Computed values

When tetragonal TiNbSb(100) (space group #107) (3.5 Å film) is calculated with vdW-DF3-opt2, the calculated band gap E_g is 0.00 eV.
We ran r2SCAN+SOC on tetragonal Au₃Ag₂ (space group #139) and found that its electronic DOS in a window of about ±0.4 eV centered on the Fermi energy is 0.242 states/eV per atom.